NiCoSb [P4/nmm, No. 129] / DFT-r2SCAN / bulk resistivity times mean free path along the axis where the product is largest: 27.1 ×10⁻¹⁶ Ω m²
BiSnSr2N [P4/mmm, No. 123] / r2SCAN+rVV10 / bulk modulus K: 55 GPa
AlY4Ge3 [Pmm2, No. 25] / DFT-r2SCAN / real dielectric function ε1(633 nm): 8.1 / imaginary part of the relative permittivity at 633 nm: 12
Co7Pd [Fm-3m] / DFT-r2SCAN / modulus of elasticity in shear: 89.5 GPa / Young modulus: 234 GPa / ν: 0.31 / calculated density: 9.40 g/cm³ / modulus of hydrostatic compression: 202 GPa / A^U: 1.8
NbIrZn2 [Pmmn] / DFT-r2SCAN / interband part of Im ε(ω) at a photon energy of 3 eV: 18 / interband part of Im ε(ω) at a photon energy of 5 eV: 13
BiInPd14 [P4/mmm, No. 123] / DFT-r2SCAN / bulk modulus K: 168 GPa
C13H15ClN2O [P21, No. 4] / r2SCAN+rVV10 / occupation n_2p per N atom: 3.7 / centroid of the occupied N 2p PDOS (E_VBM = 0): -4.80 eV / occupation n_3p per Cl atom: 5.1 / centroid of the occupied Cl 3p PDOS (E_VBM = 0): -3.75 eV
NH4BPO4F [P213, No. 198] / DFT-r2SCAN / average N Bader charge: -1.14 e / average H Bader charge: 0.51 e / average B Bader charge: 2.48 e / average P Bader charge: 3.89 e / average O Bader charge: -1.60 e / average F Bader charge: -0.87 e
BiTeO4F [C2/m, No. 12] / DFT-HSE06 / calculated band gap: 3.6 eV
MoZnMg2O6 [R3, No. 146] / DFT-r2SCAN / electron effective mass in the ab plane: 1.9 m0 / electron mass parallel to the c-axis: 16 m0
AlZn2Zr [P4/mmm, No. 123] / DFT-r2SCAN / formation energy per atom: -0.4 eV per atom
Al8CoSc2 [P4/mmm, No. 123] / DFT-r2SCAN / occupation n_3d per Sc atom: 2.2 / DOS-weighted average of E − EF over occupied Sc 3d states: -2.16 eV / occupation n_3d per Co atom: 8.1 / DOS-weighted average of E − EF over occupied Co 3d states: -1.99 eV / occupation n_3p per Al atom: 2.2 / DOS-weighted average of E − EF over occupied Al 3p states: -3.64 eV